Task: estimate the PBEsol result for Si diffusion along the Σ11 (113)[1$\bar{1}$0] symmetric tilt grain boundary in fcc Rh (remark: the same calculation in r2SCAN missed its lab check).
Answer: migration barrier of the pair of substitutional Si and a vacancy on Rh sites (along [1-10]) 1.24 eV, migration barrier of the pair of substitutional Si and a vacancy on Rh sites (along [33-2]) 1.52 eV, migration barrier of the Si interstitial or interstitialcy (along [1-10]) 2.59 eV and migration barrier of the Si interstitial or interstitialcy (along [33-2]) 2.61 eV